DFT results

According to GGA-PBEsol, CaY8 (I4/mmm) has a volume of 31.6 Å³ per atom.